{"formula": "bare Pt(111)", "case": "reaction Ru(tmm)(CO)3 → Ru(tmm)(CO)2* + CO* (Ru(tmm)(CO)3 = tricarbonyl(trimethylenemethane)ruthenium) at a full inhibitor layer of bis(dimethylamino)dimethylsilane (bound by SiMe2(NMe2)2 → SiC6H17N2* + ½ H2; 1.2 per nm²), less one molecule per cell,, 1.67 nm² cell", "xc": "r2SCAN+rVV10", "reacting Ru-C distance at the transition state [Å]": 2.72, "reacting Ru-Pt distance at the transition state [Å]": 2.58, "reacting C-Pt distance at the transition state [Å]": 1.86}